Computed values

| compound | case | method | largest Br-Al-N angle [degrees] |
|---|---|---|---|
| gaseous AlBr3(py)⁺ | doublet, cation of: tribromo(pyridine)aluminium | ωB97X-D3(BJ) | 113 |